Interstitial K in HfO2 (Pca21) was studied in DD-RSH-CAM (remark: this charge state isn't settled), where its d_min(K–O), q = -1 equals 2.25 angstrom.